[DFT (PBEsol)] Al3B2As5 (space group No. 44) (remark: doubtful): static dielectric constant = 12.4
[hybrid DFT (HSE06)] Zr3TaC2N2 (space group No. 166): bulk modulus K = 281 GPa
[DFT (r2SCAN)] Ti2InN (space group No. 160): ρ(300 K) = 34.1 micro-ohm cm
[DFT (r2SCAN)] Sr2CdAgIn2 (space group No. 8): DOS near E_F (about ±0.4 eV) = 0.396 states/eV per atom, Γ-point frequency of the computational cell's topmost phonon branch = 149.6 cm-1, E_mix (ref. SrAgIn and SrCdIn, both Imm2) = -5.502 meV per atom
[DFT (PBEsol)] Ti3LiAl2 (space group No. 65): longitudinal acoustic velocity (polycrystalline average) = 6.499 km s⁻¹, transverse wave speed c_T in a polycrystalline solid = 3.392 km s⁻¹, Debye temperature from elastic wave velocities = 451.1 K
[AM05] BaSb2O6 (space group No. 123), under biaxial strain of +2% in the (001) plane: calculated band gap = 0.00 eV
[r2SCAN+rVV10] Pb2Sb2O7 (space group Imma): average electron effective mass = 0.74 m_e
[DFT (r2SCAN)] Y3AlN (space group Pm-3m): DOS near E_F (about ±0.2 eV) = 0.397 states/eV per atom, arithmetic mean of the Voigt and Reuss shear moduli = 72.27 GPa, isotropic Young's modulus in the Voigt–Reuss–Hill (VRH) scheme = 172.4 GPa, second-order elastic constant C11 = 194.2 GPa, second-order elastic constant C12 = 43.41 GPa, second-order elastic constant C44 = 70.27 GPa
[r2SCAN0] InAl5As6 (space group R3): calculated smallest valence-to-conduction band gap at the same k-point = 3.199 eV
[DFT (PBEsol)] rock-salt ZrC (space group Fm-3m), -3% biaxial strain in the (110) plane: calculated band gap = 0.00 eV
[OFR2] TaWV2C4 (space group No. 10): volume = 9.9 Å³/atom
[DFT (r2SCAN)] ordered Hg0.5Cd0.5Se (space group No. 160): volume = 29.2 Å³/atom
[DFT (r2SCAN)] Cu2ZnPbS2Se2 (space group Fmm2): volume = 22.2 Å³/atom
[HSE06+D3(BJ)] Bi2Te2Se (space group No. 8) (remark: doubtful: it includes the strain energy of another functional's geometry): E_mix (ref. Bi2Te3 and Bi2Se3, both R-3m) = 13.67 meV per atom
[DFT (PBEsol)] Cd2Sn2As2BiSb (space group No. 5): frequency of the lowest Γ-point optical mode (negative values denote imaginary frequencies) = 29.47 cm-1
[DFT (r2SCAN)] InSnSb (space group No. 186), uniaxial strain ε = +1.2% along [0001] (remark: without LO-TO splitting): ω_max(Γ) = 136 cm-1